DFT results

optB88-vdW//rev-vdW-DF2 run on reaction Si(CH3)3(N(C(CH3)(NCH3))(CH3))* → Si(CH3)2(N(C(CH3)(NCH3))(CH3))* + CH3* on Ru(0001) (remark: not checked against measurements) finished: ΔE_rxn (species adsorbed separately) = -1.04 eV
RPBE//rev-vdW-DF2 run on Mo(C₆H₆)(CO)₃(a) → Mo(CO)₃(a) + C₆H₆(a) on oxygen-precovered molybdenum (110) at 11.4 O nm⁻², 1.75 nm² surface supercell (remark: this method puts whole depositions too far uphill; the layer rearranges into a higher form than its reference, and a lower one may exist; the layer has a lower arrangement that the search missed) finished: ΔE_rxn (species adsorbed separately) = 0.21 eV